First-principles data

formula & case & functional & remark & result \\
\hline
β-Si$_{3}$N$_{4}$ (0001) facet functionalized with NH$_{2}$ at 6.0/nm² and NH at 6.0/nm² & N atom (in Cl5H5HfN3Si2; bonded to 2 H and Hf; accepting an H bond from N) of the adsorbed product of the step Hf-N-H* + Si2Cl6 → Hf-N-Si(SiCl3)Cl2* + HCl (earlier: HfCl4 binds at N-H and loses Cl as HCl, then NH3 replaces the grafted group's Cl with NH2, releasing HCl (three times); SiCl3 = trichlorosilyl), 0.67 nm⁻² coverage & r2SCAN+rVV10 & the product may have lower forms & N-H bond distance 1.02 angstrom; N-Hf bond distance 2.12 angstrom; H···A contact length of the accepted hydrogen bond (D = N) 2.16 angstrom; perpendicular height above the outermost heavy atom of the adsorbate-free substrate 1.2 angstrom \\
Ru(0001)-(2×2) with 0.25 ML of O in hcp sites & N atom (in C8H20N2Si; bonded to H, C and Si) of reacted SiH2(NHtBu)2 (split into C8H20N2Si (on O and Ru) and 2 × H (on Ru)), 0.57 nm⁻² coverage & r2SCAN+rVV10 & other products may be lower & N-H bond distance 1.01 angstrom; N-C bond distance 1.47 angstrom; N-Si bond distance 1.71 angstrom; perpendicular height above the outermost heavy atom of the adsorbate-free substrate 2.5 angstrom \\
aminated (001) surface of monoclinic HfO$_{2}$ with 3.8 bridging NH$_{2}$ and 3.8 bridging OH groups per nm² & surface N atom (bonded to 2 H, and to O of the adsorbate; 1.2 Å above the adsorbate-free surface's top heavy atom) beside reacted atomic O (turned into H2NO (with NH2 from the slab, on Hf)), 0.95 nm⁻² coverage & r2SCAN+rVV10 & the surface is metastable, as it has a lower form; other products may be lower & N-H bond distance 1.02 angstrom; N–O bond length to the adsorbate 1.43 angstrom \\